Computed values

Ru substituting for Rh at the coincidence interface of RhAl(110) with O-terminated α-quartz SiO2(0001) (substituting for Rh 3.2 Å from the interface plane, one solute atom per 1.25 nm², matched at 10:6 surface cells, rotated by 0°, SiO2 strained by 0.9% and -1.1%) was studied in r²SCAN (remark: not checked against measurements; an idealized interface, with no sites tried inside the SiO2; the partner has distorted), where its segregation energy relative to a substitutional site in bulk RhAl (negative = favorable segregation) equals 0.51 eV.

Within harmonic transition-state theory on optB88-vdW//rev-vdW-DF2, the reaction Al(CH3)(Cp)* → Al(Cp)* + CH3* on Al-terminated NiAl(100) (remark: the same calculation in rev-vdW-DF2 missed its lab check on barriers; an adsorbate's ring lies on the surface, and has nearly left its metal; the saddle is mainly another motion than the bond's breaking) is found to have a log10 of the forward rate coefficient in s⁻¹ at 200 °C of 5.3, a log10 of the forward rate coefficient in s⁻¹ at 300 °C of 6.5, a log10 of the forward rate coefficient in s⁻¹ at 400 °C of 7.3 and a base-10 logarithm of the per-site reverse rate constant in s⁻¹ at 300 °C and unit coverages of 3.5.

Within r²SCAN+rVV10, the etch step *Al + *OH + HI(g) → *Al-I + H2O(g) (HI turning OH into H2O) on hydroxylated α-Al2O3(1-102) with 4.1 terminal and 4.1 bridging OH per nm² (1.22 nm² cell) is found to have a d(Al–I) of the new bond in the product of 2.77 Å.

Within r²SCAN ΔSCF, an N atom (bonded to 4 Ti at 1.95 to 2.04 Å; 2.8 Å from the defect's centre; in the electrode's outer plane) at interstitial O (1.8 Å into the amorphous Ta2O5 from the electrode's outer plane) in a stack of TiN(001)/a-Ta2O5/TiN(001) stack with 5.2 extra O atoms per nm² (remark: atoms' shifts narrowly missed their lab check; one small model of the interface; includes a wider rearrangement of the stack; atoms move off their sites) is found to have a N 1s BE (vs. EF, calibrated to one measured line) of 395.88 eV and a N 1s core-level shift (CLS) referenced to the mean binding energy within the electrode in the absence of the defect of -1.38 eV.